[rSCAN] ordered Cd₀.₈Hg₀.₂Te in Imm2 (remark: doubtful: it includes the strain energy of another functional's geometry): enthalpy of formation = -0.5 eV per atom
[PET-OMat-S (machine-learned potential)] wurtzite GaSb(112̄0) slab, slab thickness = 8.6 Å: surface energy γ = 0.4 J/m²
[PBEsol] rock-salt PbSe in Fm-3m: polycrystalline P-wave velocity = 3.338 km/s, polycrystalline shear wave velocity = 1.878 km/s, ΘD (elastic) = 203.7 K; vs experiment: longitudinal speed of sound = 3200 m/s (300 K, ultrasonic pulse-echo), transverse speed of sound = 1750 m/s (300 K, ultrasonic pulse-echo), Debye temperature = 138 K (200 K, calorimetric)
[PET-OMat-S (machine-learned potential)] GdErV₂O₈ in I4̄m2: volume = 14 A^3/atom
[revPBE] MnVN2 in R-3m: electronic DOS in a window of about ±0.2 eV centered on the Fermi energy = 0.642 states/eV per atom, average electron speed at the Fermi level = 3.647 10⁵ m/s, spin polarization near EF = 10.99 %, maximum atom-resolved spin moment = 2.885 μ_B
[PET-MAD-S 1.6 (machine-learned potential)] W₂MoS₉ in Cmmm: incompressibility = 79 GPa
[PBE] NbMoSe₄ in P6̄m2, neutral Mo on the Nb site (MoNb), 24-atom supercell (remark: doubtful): electronic DOS in a window of about ±0.4 eV centered on the Fermi energy = 0.320 states/eV per atom
[PBEsol+D3(BJ)] orthorhombic BaH₂(001) slab, slab thickness = 3.9 Å: VBM depth below vacuum = 3.7 eV